DFT results

Q: What does PBEsol+D3(BJ) give for Zn(Sc) in NaCl-type ScS (x_Zn = 12.5%)?
A: The D(E) averaged from about 0.4 eV below to about 0.4 eV above E_F is 0.552 states/eV per atom.

Task: estimate the r²SCAN result for Cd4HgS2Se3 (Cm).
Answer: mean interatomic distance between selenium and its 4 nearest neighbouring atoms 2.655 Å